Computed values

r2SCAN+rVV10 gives a single Pt atom adsorbed on Ag(100) a minimum adatom–Ag distance at the TS of the lowest-barrier hop of 2.53 Å, a Δz from the clean surface's topmost atom, at the saddle point of the hop with the lowest activation energy of 1.81 Å, a net Bader charge at the saddle point of the lowest-energy hopping path of -0.46 e and an unsigned Hirshfeld spin moment of the adatom in the transition state for the easiest hop of 0.00 Bohr magnetons.